First-principles data

SiO2(101) surface (α-cristobalite) bearing 4.9 OH/nm² as single silanols, reaction O-SiMe2(OMe)* + O3 → O-SiMe(OMe)(OOOMe)* (oxidant's insertion; following O-H* + SiMe2(OMe)2 → O-SiMe2(OMe)* + MeOH; the grafted Si is bonded to one O of the surface), slab model with a 1.63 nm² lateral cell
functional: HSE06-D3(BJ)//r2SCAN+rVV10
remark: not checked against measurements; a lower path may exist; one determinant describes ozone poorly
activation energy from the adsorbed state: 1.28 eV
ΔETS with reactants at infinite separation as reference: 1.05 eV
reverse barrier: 4.04 eV
maximum uphill energy along the reaction pathway, from any state to any later one: 1.28 eV